Simulation summary

Crystal & Space group & Case & Functional & Anion-site hydrogen adsorption energy ΔE$_{ads}$ [eV] \\
\hline
trigonal scandium molybdenum oxide (Sc$_{2}$MoO$_{6}$) & P321, #150 & (10$\bar{1}$0) facet, on: anion & r²SCAN+U & -1.59 \\